First-principles data

perovskite SrTiO3 with 1 C for Ti in 8 formula units, stress-free, space group P1, pseudocubic axes a ≤ b ≤ c
functional: DFT (PBEsol)
remark: not checked against measurements; omits the quantum motion that keeps real SrTiO3 non-polar; includes local shifts around the defects
polar displacement parallel to a averaged over titanium sites: 0.058 angstrom
average polar shift of Ti in the b direction: 0.076 angstrom
avg. Ti polar shift ∥ c: 0.090 angstrom